First-principles data

Within r2SCAN + spin-orbit coupling, LaIr3B2 (P6/mmm) (r2SCAN structure) is found to have a Sharvin conductance per unit area through the (0001) plane of 0.544 ×10¹⁵ S/m², a Sharvin conductance per unit area through the (101̄0) plane of 0.324 ×10¹⁵ S/m², a Sharvin conductance per unit area through the (112̄0) plane of 0.324 ×10¹⁵ S/m² and a Sharvin conductance per unit area through the (101̄1) plane of 0.497 ×10¹⁵ S/m². Within HSE, a Si dangling bond (backed by two N and one O) near the interface of Si2N2O on Si(001) (3.4 Å into the amorphous Si2N2O from interface 2) (remark: one site in one model; this method missed its lab check) is found to have a Hubbard U of the defect level, U_eff, with q = 0 as the middle charge state of -0.33 eV. Within LAK on r2SCAN geometries, an O atom (bonded to 1 In, 1 Ga and 1 Zn; 3.98 Å from the defect) at interstitial H (charge +1; as a hydroxyl; nearest metals Zn at 2.5 Å, In at 2.6 Å, Zn at 2.6 Å, Ga at 2.7 Å and Zn at 2.9 Å) in amorphous InGaZnO₄ with a low mass density of 5.53 g cm⁻³ (remark: such values missed their lab check; a learned potential made the glass; the structure isn't a minimum in HSE06; includes a lasting rearrangement of the glass) is found to have a ¹⁷O QCC (C_Q) of 4.39 MHz. Ta adatom on a free-standing 1H-MoS₂ monolayer with a nearest-neighbour S divacancy in the top layer was studied in rev-vdW-DF2 on r2SCAN+rVV10 geometries (remark: the same calculation in r2SCAN+rVV10 missed its lab check), where its relative energy of the permeation transition state (reference: isolated atom) equals -3.99 eV and its energy relative to an adatom on the pristine sheet at the transition state for passing through equals -0.82 eV. A Pt atom (bonded to 4 C, and to Si of the surface) of intact adsorbed Pt(MeCp)Me3 on bare Si(100) in the p(2×2) buckled-dimer reconstruction (0.85 nm⁻² coverage) was studied in r2SCAN+rVV10 (remark: partly dissociated, with a bond stretched by over 18%; at best metastable, as a reacted form is lower), where its shortest Pt–C bond length equals 2.03 Å, its length of the longest platinum–carbon bond equals 2.44 Å, its r(Pt_ads–Si_surf) equals 2.45 Å and its height above the topmost non-hydrogen atom of the adsorbate-free surface equals 2.3 Å. Within transition-state theory on optB88-vdW//r2SCAN+rVV10, the reaction aniline → NHPh* + H* (by N-H scission, with the H going to the surface's O) on W(110) with a (2×1) array of threefold-coordinated O adatoms at a coverage of 0.5 ML (supercell area 1.13 nm², p_gas = 10 Pa) (remark: r2SCAN+rVV10 missed its lab check on sticking probabilities; with estimated vibrations) is found to have a log10 of the surface reaction rate constant relative to the adsorbed state, k in s⁻¹, T = 250 °C of 5.2. An N atom (bonded to 2 Al at 1.90 to 1.92 Å and 2 Ga at 1.98 to 2.00 Å; 3.2 Å into the Al0.25Ga0.75N from the interface at the N face (000-1) of Al0.25Ga0.75N) in a stack of polar-oriented Al₀.₂₅Ga₀.₇₅N with SiO₂ overlayers was studied in HSE (remark: one small model of the interface), where its IAO atomic charge of nitrogen in the electronic ground state equals -0.95 e. Within RPBE//rev-vdW-DF2, the reaction CH2C* → CH2* + C* on Si-terminated Mo5Si3(110) (remark: not checked against measurements) is found to have a reaction energy relative to isolated adsorbed species, without coadsorbate interactions of 0.80 eV. The reaction SiHCl3(g) → SiHCl2* + Cl* (dissociative adsorption) at the two atoms of one dimer (bare Si and bare Si) on H-terminated Si(001)-(2×1) apart from the reaction site, with one subsurface Sb atom directly below the reaction site (cell cross-section 2.36 nm² parallel to the surface) was studied in transition-state theory on RPBE//r2SCAN+rVV10 (remark: r2SCAN+rVV10 missed its lab check on barriers; a lower path may exist), where its base-10 logarithm of the per-site rate (s⁻¹, per free site) of barrier crossing from the gas at 1 Torr and 400 °C equals -3.7, its base-10 logarithm of the per-site rate (s⁻¹, per free site) of barrier crossing from the gas at 1 Torr and 600 °C equals -2.5, its base-10 logarithm of the per-site rate (s⁻¹, per free site) of barrier crossing from the gas at 1 Torr and 800 °C equals -1.6 and its base-10 logarithm of the per-site rate (s⁻¹, per free site) of barrier crossing from the gas at 1 Torr and 1000 °C equals -1.1. gaseous AlMe2Cl(NCMe) (NCMe: acetonitrile) was studied in PBE0-D3(BJ), where its Al-C bond distance, center to ligand equals 1.958 Å, its Al-Cl bond distance, center to ligand equals 2.159 Å, its Al-N bond distance, center to ligand equals 2.034 Å, its intrinsic atomic orbital partial charge on the central aluminum equals 1.05 e and its QTAIM atomic charge q(Al) at the central atom equals 2.38 e. surface decomposition of PH₃* to PH₂* + H* on the Si termination of tetragonal-phase MoSi₂(112) was studied in rev-vdW-DF2 (remark: not checked against measurements), where its reaction energy relative to isolated adsorbed species, without coadsorbate interactions equals -0.83 eV. Within r²SCAN, an extra Li atom in amorphous SnO2 (charge +1, mean over cells' lowest sites) (remark: this method missed its lab check; a learned potential made the glass) is found to have a d_min(Li–X), X = any neighbouring atom of 1.88 Å. Within r2SCAN + Boltzmann transport with a constant mean free path, Hf₂Pd intermetallic (I4/mmm) (crystal structure from r2SCAN) (remark: this method missed its lab check) is found to have an ordinary R_H (B ∥ a, B → 0, 295 K) of 2.48 ×10⁻¹⁰ m³/C, an ordinary Hall coefficient R_0 in the low-field limit (T = 295 K, H ∥ c, negative for electrons) of -0.883 ×10⁻¹⁰ m³/C and a low-field ordinary Hall constant at 295 K, averaged over field directions (positive if hole-like) of 1.36 ×10⁻¹⁰ m³/C. *CHNH₂ decomposition to *NH₂ + *CH over the Si-terminated (021) facet of ZrSi₂ (lattice constants c < a < b) was studied in harmonic transition-state theory on optB88-vdW//rev-vdW-DF2 (remark: the same calculation in rev-vdW-DF2 missed its lab check on barriers), where its log10(k_f/s⁻¹) at 200 °C equals 0.0, its log10(k_f/s⁻¹) at 300 °C equals 2.3, its log10(k_f/s⁻¹) at 400 °C equals 3.9 and its base-10 logarithm of the per-site reverse rate constant in s⁻¹ at 300 °C and unit coverages equals -11.3. gaseous GaH(OiPr) (name: hydrido(isopropoxo)gallium) was studied in binary-encounter-Bethe (BEB) theory on Hartree-Fock orbitals with an ωB97M-V threshold (remark: not checked against measurements), where its total electron-impact ionization cross section Q_ion(8 eV) equals 0.0216 Å², its total electron-impact ionization cross section Q_ion(10 eV) equals 0.295 Å², its total electron-impact ionization cross section Q_ion(12 eV) equals 0.601 Å², its total electron-impact ionization cross section Q_ion(15 eV) equals 1.62 Å², its total electron-impact ionization cross section Q_ion(20 eV) equals 4.29 Å² and its total electron-impact ionization cross section Q_ion(30 eV) equals 8.29 Å². Within r2SCAN-D4//ωB97X-D3(BJ), the Sn(NH₂)⁻ + NH₂ channel of dissociative attachment to Sn(NH₂)₂ in the gas phase (remark: not checked against measurements) is found to have a thermodynamic threshold energy at 0 K of 2.39 eV. An Al atom (bonded to 4 O at 1.75 to 1.79 Å; 5.6 Å into the amorphous Al2O3 from the interface) in a stack of Al₂O₃ film on the In₀.₅Ga₀.₅As(110) substrate was studied in r2SCAN ΔSCF on HSE06 geometries (remark: atoms' shifts narrowly missed their lab check; one small model of the interface; the alloy is an ordered stand-in; the frozen core made Al's shifts 12% off in test molecules), where its E_B − ⟨E_B⟩ for Al 2p (average taken inside the amorphous Al₂O₃) equals 0.18 eV. interstitial H in amorphous In-Ga-Zn oxide (In:Ga:Zn = 4:2:3) (168-atom sample no. 5, Fermi level at the conduction band minimum, against ½H2) was studied in DD-PBE0 (remark: a learned potential made the glass; the activation energy is too high, to judge by measurements), where its E_f + E_m (lowest formation energy, long-range migration barrier), q = +1 equals 0.59 eV. Within LDA, tetragonal (P42/nmc) ZrO2 with La on 12.5% of the cation sites and compensating vacancies on 3.12% of the O sites, with the dopants filling adjacent cation planes in turn, normal to the polar phase's a axis (fully relaxed Zr₂₈La₄O₆₂ supercell) (remark: not checked against measurements; the tetragonal cell is distorted, and is tetragonal only on average; the cell is held, and may deform if free) is found to have a tr(ε_∞)/3 of 5.43. Within transition-state theory on optB88-vdW//r2SCAN+rVV10, the reaction O-[C6H11]* + Hf(NMe2)4 → O-Hf(NMe2)3* + [C6H11]NMe2 (Hf(NMe2)4 = tetrakis(dimethylamido)hafnium) at a full inhibitor layer of 3-hexyne (bound by hexyne + H* → C6H11*; 2.5 per nm²) on amorphous HfO2 with 6.7 OH per nm² (1.19 nm² cell, gas at 10 Pa) (remark: not checked against measurements; an unconfirmed saddle; one patch of a glass that a learned potential made; with estimated vibrations) is found to have an E_a(from adsorbed state, 250 °C) in the Arrhenius rate law of 1.45 eV, a log10 of the surface reaction rate constant relative to the adsorbed state, k in s⁻¹, T = 250 °C of -5.0, a log10(k_−1/s⁻¹) for the reverse step at 250 °C of 0.1 and a base-10 logarithm of the reactive sticking coefficient, 250 °C of -15.4. The reaction I* + H* → HI(g) (recombinative desorption) at facing atoms of two dimer rows (Ge-I and Ge-H) on otherwise clean Ge(001)-2×1 (2.56 nm² cell) was studied in rev-vdW-DF2//r2SCAN+rVV10 (remark: r2SCAN+rVV10 missed its lab check on barriers; no saddle was found), where its reaction barrier equals 1.65 eV. the aqueous cleavage of the Si-O bond of Si(OH)2F-OSi(OH)3 (a cluster model of SiO2) by OH⁻ with N(CH3)4⁺ (3 further explicit waters, etchant at 1 mol/L, its parts already together, associative path) was studied in r2SCAN-D4/SMD//B3LYP-D4 (remark: this method missed its lab check), where its effective activation Gibbs energy at 25 °C (maximum rise above the lowest preceding minimum, reactants included) equals 46.3 kJ mol⁻¹ and its log10(k_Eyring/s⁻¹) per bond at 25 °C with 1 mol/L pre-associated etchant equals 4.7. A V_Zr center in baddeleyite (zirconia) (charge -4, atom: Zr with 7 O at 1.95 to 2.41 Å, 3.2 Å from the defect) was studied in HSE06 ΔSCF on r2SCAN geometries (remark: such values missed their lab check, which had only other elements), where its binding-energy shift of the Zr 3d photoemission peak from its position in the defect-free material equals -1.07 eV. the gas-phase reaction H2O + cyclo[CH2SiH2CH2SiH2] → CH3SiH2CH2SiH2OH (second reactant: a molecular model of a carbosilane ring of two Si; surface modeled: a low-k organosilicate) was studied in ωB97M-V//ωB97X-D3(BJ) (remark: not checked against measurements), where its enthalpy change of the reaction at 298 K equals -173.0 kJ mol⁻¹, its free enthalpy of reaction Δ_rG at 100 °C and 1 bar equals -129.6 kJ mol⁻¹, its free enthalpy of reaction Δ_rG at 200 °C and 1 bar equals -117.5 kJ mol⁻¹, its free enthalpy of reaction Δ_rG at 300 °C and 1 bar equals -105.3 kJ mol⁻¹ and its free enthalpy of reaction Δ_rG at 400 °C and 1 bar equals -93.3 kJ mol⁻¹.